Simulation summary

## ZrSnS₃Se (P3m1, trigonal), +1.5% biaxial strain in (0001), no Poisson relaxation
HSE06@PBE results
calculated min. direct gap: 1.987 eV

## double perovskite Ba₂ScNbO₆ (Fm-3m, cubic)
HSEsol results
calculated min. direct gap: 4.074 eV